DFT results

With HSE06, we obtain for the (C(N)–Hf(Al)) defect complex in wurtzite aluminum nitride in No. 186 (charge -1, spin 1/2, about Cs symmetry, nucleus: N with 4 Al at 1.85 to 1.91 Å, 3.6 Å from the atom with the most spin) an isotropic ¹⁴N hyperfine coupling a of 39.0 MHz, an axial ¹⁴N hyperfine coupling b (A∥ = a + 2b) of 2.36 MHz, a quadrupole coupling eQVzz/h of ¹⁴N of -0.25 MHz, a field-gradient asymmetry η of 0.51, a net spin on the atom (in its Voronoi cell) of 0.068 electrons and a net s spin on the atom (in its PAW sphere) of 0.012 electrons.